Simulation summary

OH-terminated α-cristobalite SiO2(101), 4.9 single SiOH/nm², reaction O-H* + SiMe3(NMe2) → O-SiMe3* + HNMe2 (first ligand exchange), 1.63 nm² cell | ωB97M-V//r2SCAN+rVV10 with a CCSD(T) cluster correction (remark: r2SCAN+rVV10 missed its lab check on barriers) | barrier height referenced to the adsorbed state: 0.56 eV | transition state energy with respect to the isolated reactants: -0.42 eV | activation energy of the reverse reaction starting from the adsorbed products: 1.35 eV | energetic span δE, max(E_j − E_i) with state j after state i, desorption included: 0.77 eV